Simulation summary

1. SiF adsorbate on Ir(100): rev-vdW-DF2 nearest-neighbour Si_ads–Ir_surf distance 2.43 Å, r(F–Si) within the adsorbate 1.60 Å